At the DFT (PBEsol) level, La3Rh2In2Ga intermetallic (Amm2, no. 38) shows an average distance from Ga to its 10 nearest neighbors of 3.124 angstrom.